Simulation summary

Compound & Functional & Remark & Result \\
\hline
amorphous Ge43S57 & r2SCAN with HSE06's shift & a learned potential made the glass & refractive index at 1550 nm 2.599 \\
a-Hf$_{30.7}$Ti$_{2.7}$O$_{66.7}$ & r2SCAN+rVV10 & a learned potential made the glass & density 9.044 g/cm³; Young's modulus 140 GPa; mean coordination of the cations 6.34; mean bond length 2.091 Å; formation energy -3.68 eV/atom \\
a-SiC$_{1.174}$ (2.651 g/cm3) & r2SCAN+rVV10 & a learned potential made the glass & Young's modulus 260 GPa; mean bond length 1.902 Å; formation energy 0.269 eV/atom; pressure -11 GPa \\
a-Ta$_{16.6}$Al$_{11.4}$Si$_{4.5}$O$_{67.5}$ & r2SCAN+rVV10 & a learned potential made the glass & density 5.605 g/cm³; Young's modulus 95.9 GPa; mean coordination of the cations 4.92; mean bond length 1.869 Å; formation energy -3.05 eV/atom \\
amorphous Si70Ca24B6 oxynitride with 68% N & DFT-r2SCAN & a learned potential made the glass & static dielectric constant 9.40 \\
a-Hf–Al–O–N (22.2 at.% Hf, 15.4 at.% Al, 51.7 at.% O and 10.6 at.% N) & r2SCAN with HSE06's shift & a learned potential made the glass & calculated Tauc gap 4.40 eV; refractive index at 633 nm 2.067 \\
a-Al$_{13.9}$Hf$_{9.6}$Ti$_{9.3}$Ge$_{2.9}$O$_{64.3}$ & r2SCAN+rVV10 & a learned potential made the glass & density 5.479 g/cm³; Young's modulus 142 GPa; mean coordination of the cations 5.44; mean bond length 1.945 Å; formation energy -3.26 eV/atom \\
amorphous Si57Y38Al5 oxide & DFT-r2SCAN & a learned potential made the glass & static dielectric constant 8.79 \\
a-GeAsTeSe (atomic ratio Ge:As:Te:Se = 13:42:25:20) & r2SCAN with HSE06's shift & a learned potential made the glass & refractive index at 1550 nm 3.603 \\
a-Zr$_{17.1}$La$_{13.1}$Hf$_{5.3}$O$_{64.5}$ & DFT-r2SCAN & a learned potential made the glass & static dielectric constant 22.7 \\
a-Al$_{29.6}$Mg$_{8.3}$Y$_{3.8}$O$_{58.3}$ & r2SCAN+rVV10 & a learned potential made the glass & density 3.308 g/cm³; Young's modulus 144 GPa; mean coordination of the cations 4.72; mean bond length 1.911 Å; formation energy -3.24 eV/atom \\
a-In$_{24.8}$Sn$_{5.2}$Zn$_{5.2}$Ga$_{4.8}$O$_{60}$ & r2SCAN with HSE06's shift & a learned potential made the glass & refractive index at 633 nm 2.099 \\
a-GeTeS (atomic ratio Ge:Te:S = 19:35:46) & r2SCAN with HSE06's shift & a learned potential made the glass; this method failed a lab check: Tauc gap, between like materials & calculated Tauc gap 1.03 eV \\
FeCoB amorphous alloy (atomic ratio Fe:Co:B = 76:14:10) & DFT-r2SCAN & a learned potential made the glass & density 7.664 g/cm³; mean coordination 12.5; mean bond length 2.522 Å; formation energy 0.0593 eV/atom \\
amorphous Si$_{0.31}$Sb$_{0.15}$Te$_{0.54}$ & r2SCAN with HSE06's shift & a learned potential made the glass & refractive index at 1550 nm 3.417 \\
a-GeTeS (atomic ratio Ge:Te:S = 39:50:11) & r2SCAN with HSE06's shift & a learned potential made the glass & refractive index at 1550 nm 4.014 \\
a-B–Si–O–N (20.6 at.% B, 20.6 at.% Si, 32.4 at.% O and 26.5 at.% N) & r2SCAN with HSE06's shift & a learned potential made the glass & calculated Tauc gap 5.19 eV; refractive index at 633 nm 1.675 \\
a-Zn$_{18.1}$Si$_{11.2}$Sn$_6$Al$_{4.8}$O$_{59.8}$ & r2SCAN with HSE06's shift & a learned potential made the glass & refractive index at 633 nm 1.798 \\
a-Si–Y–Mg–Al–O–N (20.6 at.% Si, 8.3 at.% Y, 6.7 at.% Mg, 4 at.% Al, 48.3 at.% O and 12.1 at.% N) & DFT-r2SCAN & a learned potential made the glass & static dielectric constant 10.1 \\
amorphous Al66Mg25P9 oxide & r2SCAN+rVV10 & a learned potential made the glass & density 2.953 g/cm³; Young's modulus 123 GPa; mean coordination of the cations 4.48; mean bond length 1.838 Å; formation energy -3.08 eV/atom \\
amorphous Sb22Ge15Se63 & a learned potential & - & density 4.619 g/cm³; number density 31.82 atoms/nm³; mean coordination 2.591 \\
a-Zr–Hf–O–N (35 at.% Zr, 3.5 at.% Hf, 30.8 at.% O and 30.8 at.% N) & r2SCAN with HSE06's shift & a learned potential made the glass & calculated Tauc gap 3.06 eV; refractive index at 633 nm 2.584 \\
a-AsSeS (atomic ratio As:Se:S = 41:22:37) & DFT-r2SCAN & a learned potential made the glass & static dielectric constant 9.66 \\
a-Si$_{21.3}$Ca$_{18.1}$O$_{60.6}$ & DFT-r2SCAN & a learned potential made the glass & static dielectric constant 8.04 \\
a-GaGeSbTeSe (atomic ratio Ga:Ge:Sb:Te:Se = 8:24:10:13.3:44.7) & DFT-HSE06 & a learned potential made the glass & calculated gap without tail states 1.82 eV \\
FeNiB amorphous alloy (atomic ratio Fe:Ni:B = 60:12:28) & DFT-r2SCAN & a learned potential made the glass & density 7.339 g/cm³; mean coordination 11.9; mean bond length 2.407 Å; formation energy -0.0272 eV/atom \\
a-Al$_{22.7}$P$_{9.6}$Si$_{3.2}$O$_{64.5}$ & r2SCAN+rVV10 & a learned potential made the glass & density 2.733 g/cm³; Young's modulus 97.4 GPa; mean coordination of the cations 4.25; mean bond length 1.706 Å; formation energy -2.94 eV/atom \\
a-GaTe (atomic ratio Ga:Te = 19:81) & r2SCAN with HSE06's shift & a learned potential made the glass & refractive index at 1550 nm 4.334 \\
amorphous Ta46Ti31Pb23 oxide & r2SCAN with HSE06's shift & a learned potential made the glass & calculated Tauc gap 4.03 eV; refractive index at 633 nm 2.214 \\
amorphous Sn40Ga36Al24 oxide & r2SCAN+rVV10 & a learned potential made the glass & density 5.486 g/cm³; Young's modulus 134 GPa; mean coordination of the cations 5.12; mean bond length 1.954 Å; formation energy -2.15 eV/atom \\
amorphous Zr53B25Nb22 & DFT-r2SCAN & a learned potential made the glass & density 6.642 g/cm³; mean coordination 11.7; mean bond length 2.916 Å; formation energy -0.124 eV/atom \\
a-Sn$_{12.7}$Si$_{10.9}$In$_{7.3}$Mg$_{5.5}$O$_{63.6}$ & DFT-r2SCAN & a learned potential made the glass & static dielectric constant 10.8 \\